Calculated properties

[transition-state theory on rev-vdW-DF2//r2SCAN+rVV10] Si(001)-(2×1) with H on the surrounding sites and one subsurface C atom right under the reaction site, reaction SiHCl3(g) → SiHCl2* + Cl* (dissociative adsorption) at the two atoms of one dimer (bare Si and bare Si), 2.36 nm² surface cell (remark: r2SCAN+rVV10 missed its lab check on barriers): log10 of the rate constant of crossing the barrier in s⁻¹ (from the adsorbed state, 800 °C) = 11.0, log10 of the rate constant of crossing the barrier in s⁻¹ (from the adsorbed state, 1000 °C) = 11.1
[ωB97M-V//PBE0-D3(BJ)] gas-phase reaction Ir(Me-amd)3 + H2O → Ir(OH)(Me-amd)2 + HMe-amd, Me-amd: N,N'-dimethylacetamidinato (remark: not checked against measurements): reaction enthalpy at 298 K = 115.9 kJ/mol, Gibbs energy of reaction at 298 K and 1 bar = 114 kJ/mol, Gibbs energy of reaction at 500 K and 1 bar = 107 kJ/mol, Gibbs energy of reaction at 700 K and 1 bar = 99 kJ/mol
[rev-vdW-DF2 on r2SCAN+rVV10 geometries] amorphous Si4O5N2, reaction Si-O + NH3 → Si-NH2 + H-O of one molecule with one Si-O bond, at one 1.62 Å bond picked as typical, with the attacked Si bonded to 3 O and 1 N, and the leaving O to 2 Si at an angle of 124° to the bond (remark: barely checked against measurements; a learned potential made the glass; probably about 0.2 eV too low, to judge by coupled cluster on molecules; the attacked bond doesn't fully break): transition-state energy (relative to the free gas and the empty glass) = 2.16 eV, activation barrier (from the molecule's lowest state beside the bond) = 2.33 eV
[rev-vdW-DF2] TaNI3 adsorbed on the nitrogen-terminated (10-11) face of epsilon-phase TaN (remark: some starts fell apart, so it may be short-lived): net Bader charge on the adsorbate = -0.92 e, work function change on adsorption (one adsorbate per 1.12 nm²) = 0.36 eV, highest harmonic wavenumber of the adsorbate = 727 cm-1
[PBE0-D3(BJ)//ωB97X-D3(BJ)] gas-phase dissociative electron attachment e⁻ + Sn(OtBu)3 → Sn(OtBu)2⁻ + OtBu (remark: not checked against measurements): thermochemical threshold energy at 0 K = 0.67 eV
[r2SCAN-D4//ωB97X-D3(BJ)] gaseous MoS⁻, sextet, anion of: molybdenum monosulfide (remark: the quartet is spin-contaminated, so the true gap may differ much): electronic energy of the quartet relative to the sextet = 0.69 eV
[r2SCAN+rVV10] hydroxylated α-cristobalite SiO2(101) with 4.9 single silanols per nm², reaction O-WF5* + GeH4 → O-WHF4* + GeH3F (ligand swap with a co-reactant; following O-H* + WF6 → O-WF5* + HF; the grafted W is bonded to one O of the surface), 1.63 nm² surface cell: Bader charge of the reacting W atom at the transition state = 3.27 e, Bader charge of the reacting F atom at the transition state = -0.70 e, Bader charge of the reacting Ge atom at the transition state = 1.57 e, Bader charge of the reacting H atom at the transition state = -0.36 e
[r2SCAN+rVV10] (0001)-oriented wurtzite Al0.67Sc0.33N between shorted (111)-oriented copper electrodes, single-domain ordered-alloy slab with 8 cation planes, minority cations forming zigzag chains, fcc copper strained to fit the slab, atomically abrupt interfaces (remark: not checked against measurements): out-of-plane zero-field polarization of the structure in the film's middle (counted from the layered hexagonal structure) = 104.9 μC/cm², electric displacement field in the film's middle = 104.1 μC/cm², out-of-plane strain in the film's middle (relative to the bulk at the same in-plane lattice) = 0.1 %, mean out-of-plane polar cation-anion offset in the bulk = 0.50 Å
[transition-state theory on HSE06-D3(BJ)//r2SCAN+rVV10] amorphous Si3N4 with 4.3 NH2 and 4.3 NH per nm², reaction N-H* + Mo(MeCp)(CO)2(NO) → N-Mo(CO)2(NO)* + MeCpH (Mo(MeCp)(CO)2(NO) = dicarbonyl(methylcyclopentadienyl)(nitrosyl)molybdenum) at a full inhibitor layer of acetic acid (bound by AcOH + NH2* → C2H3O2* + NH3; 4.3 per nm²), less one molecule per cell,, 1.16 nm² cell, gas at 10 Pa (remark: not checked against measurements; its edge-sharing tetrahedra may be unusually reactive; one patch of a glass that a learned potential made; the slab has a lower form; with estimated vibrations): log10 of the net rate per site in s⁻¹, ignoring competing reactions (150 °C) = -21.4, log10 of the net rate per site in s⁻¹, ignoring competing reactions (250 °C) = -17.8, log10 of the net rate per site in s⁻¹, ignoring competing reactions (350 °C) = -15.3
[PBEsol + Landauer transport] Cu substituting for Al at the asymmetric 31° grain boundary (-5 -3 4)/(-3 2 1) in θ-CuAl2, antisite coverage 7.25 atoms/nm², most stable arrangement identified (remark: the same calculation in r2SCAN missed its lab check on pure metals' clean boundaries; may depend on the cell's size): specific resistance = 1.24 fΩ m², mean electron reflection probability (incident from the (-5 -3 4) grain) = 55.6 %, mean electron reflection probability (incident from the (-3 2 1) grain) = 54.2 %, Landauer conductance per area = 0.4414 ×10¹⁵ S/m²
[DD-PBE0 on HSE06 geometries] bixbyite In2O3 in Ia-3, Na on In's site, charge -1, spin 1/2, on the In site with 6 O at a mean 2.18 Å, about C1 symmetry, nucleus: In with 6 O at 2.13 to 2.25 Å, 2.22 Å from the atom with the most spin (remark: this charge is never the stable one; the isotropic part lacks core polarization): isotropic ¹¹⁵In hyperfine coupling a = -70.7 MHz, axial ¹¹⁵In hyperfine coupling b (A∥ = a + 2b) = -2.47 MHz
[ωB97X-D3(BJ)] gas-phase ligand-exchange reaction GeH4 + AlCl3 → GeH3Cl + AlHCl2: Ge-H distance (reacting bond in the first reactant) = 1.53 Å, Ge-H Mayer bond order (reacting bond in the first reactant) = 0.96, Hirshfeld charge on the Ge in the first reactant = 0.24 e, Al-Cl distance (reacting bond in the second reactant) = 2.07 Å, Al-Cl Mayer bond order (reacting bond in the second reactant) = 1.27, Hirshfeld charge on the Al in the second reactant = 0.54 e